alpha-Si₃N₄ (P31c), Ir substituting for Si, Wyckoff 6c, CN = 4 (N), d_avg = 1.74 Å / r2SCAN meta-GGA (remark: this charge state isn't settled) / Ir–N nearest-neighbour bond length for charge -1: 1.90 angstrom / displacement of Ir from the lattice site in charge state -1: 0.42 angstrom
Si₂ON₂ (Cmc2₁), Ir substituting for Si / r2SCAN meta-GGA (remark: this charge state isn't settled) / Ir–N nearest-neighbour bond length for charge -1: 2.01 angstrom / displacement of Ir from the lattice site in charge state -1: 0.44 angstrom
wurtzite GaN (P63mc), Ir on Ga's site / DD-RSH-CAM / Ir–N nearest-neighbour bond length for charge +2: 1.91 angstrom / displacement of Ir from the lattice site in charge state +2: 0.08 angstrom / Ir–N nearest-neighbour bond length for charge +1: 1.97 angstrom / displacement of Ir from the lattice site in charge state +1: 0.10 angstrom / Ir–N nearest-neighbour bond length for charge 0: 2.03 angstrom / displacement of Ir from the lattice site in charge state 0: 0.01 angstrom
InAl7N8 (Cm), Ir on Al's site, an ordered alloy, on the 4b site with 4 N neighbours at a mean 1.90 Å / HSE06 hybrid DFT / Ir–N nearest-neighbour bond length for charge +2: 1.91 angstrom / displacement of Ir from the lattice site in charge state +2: 0.14 angstrom / Ir–N nearest-neighbour bond length for charge +1: 1.98 angstrom / displacement of Ir from the lattice site in charge state +1: 0.10 angstrom / Ir–N nearest-neighbour bond length for charge 0: 2.02 angstrom / displacement of Ir from the lattice site in charge state 0: 0.08 angstrom